Formula	Symmetry	Method	Result
Zr2TiRu5B2	#127	r2SCAN meta-GGA	states at the Fermi level per eV per atom of its element (Zr 4d) 0.43; states at the Fermi level per eV per atom of its element (Ti 3d) 0.40; states at the Fermi level per eV per atom of its element (Ru 4d) 0.56; states at the Fermi level per eV per atom of its element (B 2p) 0.17
BaZn6Al2	#123	r2SCAN meta-GGA	states at the Fermi level per eV per atom of its element (Ba 5d) 0.57; states at the Fermi level per eV per atom of its element (Zn 3d) 0.009; states at the Fermi level per eV per atom of its element (Al 3p) 0.31
La6SnSb5	C2/m	r²SCAN+rVV10	states at the Fermi level per eV per atom of its element (La 5d) 0.31; states at the Fermi level per eV per atom of its element (La 4f) 0.089; states at the Fermi level per eV per atom of its element (Sn 5s) 0.002; states at the Fermi level per eV per atom of its element (Sn 5p) 1.96; states at the Fermi level per eV per atom of its element (Sb 5s) 0.003; states at the Fermi level per eV per atom of its element (Sb 5p) 0.35
SrCa7Mn6Ti2O23	#1	r²SCAN+U	states at the Fermi level per eV per atom of its element (Sr 4d) 0.003; states at the Fermi level per eV per atom of its element (Ca 3d) 0.004; states at the Fermi level per eV per atom of its element (Mn 3d) 0.25; states at the Fermi level per eV per atom of its element (Ti 3d) 0.008; states at the Fermi level per eV per atom of its element (O 2p) 0.041
HfCrP	#62	r2SCAN meta-GGA	states at the Fermi level per eV per atom of its element (Hf 5d) 0.27; states at the Fermi level per eV per atom of its element (Cr 3d) 0.38; states at the Fermi level per eV per atom of its element (P 3p) 0.043
MoNiPt2	Pmmn	r2SCAN meta-GGA	states at the Fermi level per eV per atom of its element (Mo 4d) 1.50; states at the Fermi level per eV per atom of its element (Ni 3d) 0.73; states at the Fermi level per eV per atom of its element (Pt 5d) 0.49
Zr2ZnB2	#65	r2SCAN meta-GGA	states at the Fermi level per eV per atom of its element (Zr 4d) 0.38; states at the Fermi level per eV per atom of its element (Zn 3d) 0.009; states at the Fermi level per eV per atom of its element (B 2p) 0.081
Ca3Mg4In4	#71	r2SCAN meta-GGA	states at the Fermi level per eV per atom of its element (Ca 3d) 0.47; states at the Fermi level per eV per atom of its element (In 5s) 0.020; states at the Fermi level per eV per atom of its element (In 5p) 0.85
CeAcSbO2	#107	r2SCAN meta-GGA	states at the Fermi level per eV per atom of its element (O 2p) 0.034
Y3Pd3InAl2	#38	r2SCAN meta-GGA	states at the Fermi level per eV per atom of its element (Y 4d) 0.89; states at the Fermi level per eV per atom of its element (Pd 4d) 0.18; states at the Fermi level per eV per atom of its element (In 5s) 0.033; states at the Fermi level per eV per atom of its element (In 5p) 0.66; states at the Fermi level per eV per atom of its element (Al 3p) 0.64
TiMnPtGa	#216	r2SCAN meta-GGA	states at the Fermi level per eV per atom of its element (Ti 3d) 1.04; states at the Fermi level per eV per atom of its element (Mn 3d) 0.92; states at the Fermi level per eV per atom of its element (Pt 5d) 0.34; states at the Fermi level per eV per atom of its element (Ga 4s) 0.034; states at the Fermi level per eV per atom of its element (Ga 4p) 0.18
LaY2Ga	P4/mmm	r2SCAN meta-GGA	states at the Fermi level per eV per atom of its element (La 5d) 0.54; states at the Fermi level per eV per atom of its element (La 4f) 0.077; states at the Fermi level per eV per atom of its element (Y 4d) 0.52; states at the Fermi level per eV per atom of its element (Ga 4s) 0.028; states at the Fermi level per eV per atom of its element (Ga 4p) 0.30
BaYPd10	#47	r2SCAN meta-GGA	states at the Fermi level per eV per atom of its element (Ba 5d) 0.19; states at the Fermi level per eV per atom of its element (Y 4d) 0.23; states at the Fermi level per eV per atom of its element (Pd 4d) 0.96
HfTiSb	Pnma	r2SCAN meta-GGA	states at the Fermi level per eV per atom of its element (Hf 5d) 0.54; states at the Fermi level per eV per atom of its element (Ti 3d) 0.94; states at the Fermi level per eV per atom of its element (Sb 5s) 0.007; states at the Fermi level per eV per atom of its element (Sb 5p) 0.045
MgNi2	#194	r2SCAN meta-GGA	states at the Fermi level per eV per atom of its element (Ni 3d) 1.34
ThPo2Cl2	#12	r²SCAN+rVV10	states at the Fermi level per eV per atom of its element (Th 6d) 0.13; states at the Fermi level per eV per atom of its element (Th 5f) 0.11; states at the Fermi level per eV per atom of its element (Po 6p) 0.37; states at the Fermi level per eV per atom of its element (Cl 3p) 0.006
Sc8SiTe4Se3	#166	r2SCAN meta-GGA	states at the Fermi level per eV per atom of its element (Sc 3d) 0.90; states at the Fermi level per eV per atom of its element (Si 3p) 0.057; states at the Fermi level per eV per atom of its element (Te 5s) 0.004; states at the Fermi level per eV per atom of its element (Te 5p) 0.075; states at the Fermi level per eV per atom of its element (Se 4p) 0.037
Co2ZnGa5	#84	r2SCAN meta-GGA	states at the Fermi level per eV per atom of its element (Co 3d) 0.48; states at the Fermi level per eV per atom of its element (Zn 3d) 0.005; states at the Fermi level per eV per atom of its element (Ga 4s) 0.014; states at the Fermi level per eV per atom of its element (Ga 4p) 0.12
Pt4CuAl3	#139	r2SCAN meta-GGA	states at the Fermi level per eV per atom of its element (Pt 5d) 0.15; states at the Fermi level per eV per atom of its element (Cu 3d) 0.066; states at the Fermi level per eV per atom of its element (Al 3p) 0.17
HfCrZn11	#12	r2SCAN meta-GGA	states at the Fermi level per eV per atom of its element (Hf 5d) 0.87; states at the Fermi level per eV per atom of its element (Cr 3d) 0.50; states at the Fermi level per eV per atom of its element (Zn 3d) 0.007
ScNb2C3	#62	r2SCAN meta-GGA	states at the Fermi level per eV per atom of its element (Sc 3d) 0.13; states at the Fermi level per eV per atom of its element (Nb 4d) 0.37; states at the Fermi level per eV per atom of its element (C 2p) 0.17
Ti6CuAl3	#11	r2SCAN meta-GGA	states at the Fermi level per eV per atom of its element (Ti 3d) 0.74; states at the Fermi level per eV per atom of its element (Cu 3d) 0.11; states at the Fermi level per eV per atom of its element (Al 3p) 0.18
NbMo2Te6	C2/m	r²SCAN+rVV10	states at the Fermi level per eV per atom of its element (Nb 4d) 0.086; states at the Fermi level per eV per atom of its element (Mo 4d) 0.11; states at the Fermi level per eV per atom of its element (Te 5s) 0.001; states at the Fermi level per eV per atom of its element (Te 5p) 0.034
Ba6In2OF	#225	r²SCAN+rVV10	states at the Fermi level per eV per atom of its element (Ba 5d) 0.77; states at the Fermi level per eV per atom of its element (In 5s) 0.018; states at the Fermi level per eV per atom of its element (In 5p) 1.82; states at the Fermi level per eV per atom of its element (O 2p) 0.010; states at the Fermi level per eV per atom of its element (F 2p) 0.003